Computed values

Intact adsorbed SiPh(OMe)3 on surface-hydroxylated (0001) α-Al₂O₃ (areal density of bridging OH = 15.3 nm⁻²) (θ = 0.73 nm⁻²) was studied in r²SCAN on r²SCAN+rVV10 geometries, where its shift of the vacuum level by the adsorbate (relative to the adsorbate-free surface) equals -0.39 eV.